We ran r2SCAN on Ni3Ag3Sn2 in P-4m2 (-3% biaxial strain in the (110) plane) and found that its density of states within about 0.2 eV of the Fermi level is 0.509 states/eV per atom.
When Ta3VO10 in Pm ((100) in-plane biaxial strain of -0.75%) is calculated with PET-MAD-S 1.6 (machine-learned potential), the lowest optical phonon at the zone centre (negative if imaginary) is -122.1 cm⁻¹.
We ran r2SCAN+rVV10 on HfSSe in C2/m (at 6 GPa) and found that its computed band gap is 0.27 eV.
We ran PBE on AgNdO2 in I41/amd and found that its volume is 16.0 Å³ per atom.
We ran PBE+D3(BJ) on ZnSnO2 in P4mm and found that its lowest optical phonon at the zone centre (negative if imaginary) is 144.5 cm⁻¹, its mean electronic relative permittivity is 6.142 and its long-wavelength refractive index (mean over directions) is 2.478.
When HfSnSe4 in P-3m1 is calculated with GLLB-SC, the mean electron mass is 0.39 electron masses.
When NaPt3Al in P6/mmm (ε = +2% along [0001], all other strain components zero) is calculated with PBE, the energy relative to the unstrained cell is 3.959 meV/atom and the uniaxial stress, positive in tension is 3.558 GPa.
We ran PET-MAD-S 1.6 (machine-learned potential) on NbW3Mo2 in Amm2 (uniaxial strain ∥ [010]: +1.5%) and found that its energy relative to the unstrained cell is 2.749 meV/atom and its uniaxial stress, positive in tension is 3.684 GPa.